formula	symmetry	system	functional	result
FeSe2I	C2/m	-	DFT (PBEsol)	density 6.306 g/cm³; mean distance to the nearest neighbour 2.484 Å; lattice constant a 6.270 Å; lattice constant b 3.651 Å; lattice constant c 8.195 Å; β of the conventional cell 106.9 °
NaAg3HfS4	P-43m	-	DFT (PBEsol)	volume 24.2 Å³ per atom
SrPd2SnP	I4mm	+1.2% biaxial strain in the (001) plane	PBEsol+DMFT	largest lasting moment of a d shell in the paramagnet 0.016 μB; largest instantaneous moment of a d shell 0.675 μB; mass enhancement of the quasiparticles 1.012
Mg3MoN4	Pmn21	+0.75% biaxial strain in the (010) plane	SevenNet-0 (machine-learned potential)	energy relative to the unstrained cell 0.670 meV/atom; mean in-plane stress, positive in tension 1.093 GPa
Na3PTe4	Pmn21	-	M06	theoretical smallest direct gap 2.498 eV
RuCrSb2	Pmc21	spins up-up-down-down	DFT (PBEsol)	mean distance to the nearest neighbour 2.603 Å
Ba2Ag2Zn4GaPb	C2	-	r2SCAN meta-GGA	lattice constant a 6.742 Å; lattice constant b 10.54 Å; lattice constant c 6.750 Å; density 7.123 g/cm³; mean distance to the nearest neighbour 2.810 Å; β of the conventional cell 90.55 °
Ti4CoPd	P4/mmm	-	SOGGA	net magnetic moment 0.07 μB per atom
CAl4Cl6O	R3m	at 1 GPa	HSE06+D3	theoretical smallest direct gap 3.339 eV
Ge5Si4C	Imm2	+1% biaxial strain in the (001) plane, other dimensions held	WC	density of states within about 0.2 eV of the Fermi level 0.095 states/eV per atom
MnFe5CoGe	P2/m	+1% biaxial strain in the (100) plane	SevenNet-0 (machine-learned potential)	volume 11.8 Å³ per atom
Ag2CdSiS2Se2	C2	+1.6% biaxial strain in the (001) plane, other dimensions held	HSE06 hybrid DFT	mean distance to the nearest neighbour 2.353 Å; shortest distance from Cd to its first shell of neighbours 2.615 Å; longest distance from Cd to its first shell of neighbours 2.700 Å